formula	symmetry	method	enthalpy of mixing ΔH_mix from the Cm end members Ge₂Sb₂Te₅ and Ge₂Bi₂Te₅ [meV per atom]
Ge₂BiSbTe₅	No. 8	PBE	2.280